Compound	System	Theory	Remark	E<sub>ad</sub> (negative = bound) [eV]	Change in adsorption energy relative to the clean surface (positive = weaker binding) [eV]
Si<sub>3</sub>H<sub>8</sub> on Si-terminated NiSi<sub>2</sub>(111) with 15.6 preadsorbed Si atoms per nm²	supercell area of 1.15 nm²	r²SCAN+rVV10//rev-vdW-DF2	the same calculation in rev-vdW-DF2 missed its lab check on clean surfaces	-0.45	0.06